Simulation summary

## C (Fd-3m), substitutional O (O_C)
DD-RSH-CAM results
shortest O–C bond length, q = +1: 1.53 Å
off-center displacement of O (charge state +1): 0.26 Å
shortest O–C bond length, q = 0: 1.41 Å
off-center displacement of O (charge state 0): 0.33 Å
shortest O–C bond length, q = -1: 1.38 Å
off-center displacement of O (charge state -1): 0.41 Å